Calculated properties

1. Tl2TeCl6 (space group Fm-3m), (001) in-plane biaxial strain of +1.5%: SevenNet-0 (machine-learned potential) strain energy per atom 0.549 meV atom⁻¹, average in-plane normal stress (+ tensile, − compressive) 0.181 GPa
2. HfTi2NbN4 (hafnium titanium niobium nitride) (space group P4mm), ε_biax = +1.5% in the (100) plane, all other strains zero: PET-MAD-S 1.6 (machine-learned potential) strain energy per atom 7.540 meV atom⁻¹, average in-plane normal stress (+ tensile, − compressive) 7.434 GPa